Calculated properties

At the MACE-MPA-0 (machine-learned potential) level, FePd$_6$Ir in P4/mmm shows a bulk modulus of 188 GPa.
At the HSE06 hybrid DFT level, Ti3Pt4Bi4 in I-42m (-2% biaxial strain in the (100) plane) shows a calculated bandgap energy of 0.80 eV.
According to HSE12s, Y$_2$Si$_2$O$_7$ in Fd$\bar{3}$m (+1% uniaxial strain along [110]) has a calculated bandgap energy of 7.01 eV.
According to rMS-RPBEl, GeSi3C3Sn in P3m1 (-3% uniaxial strain along [0001]) (remark: doubtful) has an E$_{strained}$ − E$_{unstrained}$ of 12.35 meV atom⁻¹.
At the DFT (PBEsol) level, MnGe$_4$S$_5$ in I4 (spins alternating (110) planes) shows a magnetic moment of 0.00 μB/atom.
At the HSE06 hybrid DFT level, Mg$_4$LaAl$_3$ in P4/mmm (-3% biaxial strain in the (100) plane, other dimensions held) shows an average DOS within approximately ±0.2 eV of the Fermi level of 0.304 states/eV per atom, an E$_{strained}$ − E$_{unstrained}$ of 15.98 meV atom⁻¹ and an average in-plane normal stress (+ tensile, − compressive) of -3.826 GPa.
According to r²SCAN+D3(BJ), MgCdSn$_4$O$_6$ in Pm (+2% biaxial strain in the (001) plane) has an E$_{strained}$ − E$_{unstrained}$ of 1.929 meV atom⁻¹ and an average in-plane normal stress (+ tensile, − compressive) of 1.059 GPa.
According to r2SCAN meta-GGA, GeSb$_2$Te$_4$ in R$\bar{3}$m (+1.5% biaxial strain in the (0001) plane) has an out-of-plane strain normal to (0001) of -1.700 %.
At the optB86b-vdW level, HfMnCoPt in Pmmm (-0.5% biaxial strain in the (001) plane) shows an average DOS within approximately ±0.2 eV of the Fermi level of 0.639 states/eV per atom, an avg. Fermi velocity v$_F$ of 3.642 10⁵ m/s, a spin polarization P close to the Fermi level of -64.40 % and a highest spin moment of any atom of 3.037 μ_B.
According to HSE06 hybrid DFT, β-WO$_3$ in Pbcn has an electron band mass of 0.40 m0. Measurements on WO3 (P21/c) find an electron mass of 0.9 m_e (298 K, approximate value).
According to r2SCAN meta-GGA, CaInSn in P6$_3$/mmc has an average DOS within approximately ±0.2 eV of the Fermi level of 0.342 states/eV per atom.
At the HSE06 hybrid DFT level, As2CuK4Rb in No. 166 shows a calculated minimum direct energy gap of 1.575 eV, a Hill shear modulus of 7.19 GPa, an E$_{Hill}$ of 19.05 GPa, an elastic stiffness c11 of 35.44 GPa, an elastic stiffness c12 of 13.38 GPa and an elastic stiffness c13 of 5.56 GPa.
At the HSE06 hybrid DFT level, Ga$_2$Al$_4$AsSb$_5$ in P3m1 shows a calculated bandgap energy of 0.90 eV.
According to HSE06 hybrid DFT, Ca$_2$Pd$_6$B in Fm$\bar{3}$m (remark: doubtful: it includes the strain energy of another functional's geometry) has a formation energy from the elements of -0.81 eV/atom.
At the PET-OMAD-S (machine-learned potential) level, Pb$_2$GeSe$_4$ in P2$_1$/m shows a cell volume per atom of 26.8 Å³ per atom.
According to LAK, SnZnSSe in P3m1 (+1% biaxial strain in the (0001) plane) has a hole effective mass (harmonic mean over directions) of 0.446 m0.